According to r2SCAN+rVV10, AgTe5 [Cmcm] has a permittivity at 633 nm (ε1) of -26 and a permittivity at 633 nm (ε2) of 19.

According to r2SCAN, PtNbTa3 [P2_1/m] has a colour CIELAB (L*) of 82, a colour CIELAB (a*) of 0.00, a colour CIELAB (b*) of 5 and a colour CIELAB (C*) of 5.